Computed values

| Crystal | Symmetry | Method | Formation energy from the elements [eV atom⁻¹] |
|---|---|---|---|
| rhombohedral Ga2RaH6 | R3m | r2SCAN+rVV10 | -0.14 |